Calculated properties

La<sub>5</sub>Ru<sub>3</sub>Ga<sub>2</sub> in I2<sub>1</sub>3, 99Ru Mössbauer spectrum by r²SCAN -> δ<sub>IS</sub> (Ru, rel. to Ru metal) -0.01 mm/s, ruthenium nuclear quadrupole coupling e²Qq -1.22 mm/s, V<sub>zz</sub>(Ru) -15.8 ×10²¹ V/m², EFG asymmetry (Ru) 0.80
Ag<sub>4</sub>MgF<sub>6</sub> in P4/mnc by r²SCAN -> m<sub>e</sub>* (∥ ab) 0.48 m_e, electron m* (∥ c) 0.46 m_e